DFT results

Within r2SCAN on r2SCAN+rVV10 geometries, a surface Ti atom (bonded to 5 O, and to O of the adsorbate; 0.9 Å below the adsorbate-free surface's top heavy atom; one of 2 alike) beside intact adsorbed acetylacetone (enol) on bare TiO2 anatase (101) surface (coverage 0.86 per nm²) (remark: less sure, as electrons probably drifted into a level that the hole pulls down) is found to have a Bader charge of Ti (with the core hole, counting its charge) of 2.07 e.

A surface Ti atom (bonded to 5 N, and to N of the adsorbate; 1.1 Å below the adsorbate-free surface's top heavy atom; one of 2 alike) beside adsorbed atomic N on NH/TiN(111) (1 ML, bulk-continuation N sites) (coverage 1.08 per nm²) was studied in r2SCAN on r2SCAN+rVV10 geometries (remark: an idealized termination; a bond of the surface opens), where its Bader charge of Ti (ground state) equals 1.92 e and its Bader charge of Ti (with the core hole, counting its charge) equals 1.57 e.